SevenNet-l3i5 (machine-learned potential) predicts that AgGa4AlSe8 [P-42m] has a softest optical mode frequency at q = 0 (negative if unstable) of 39.34 cm^-1.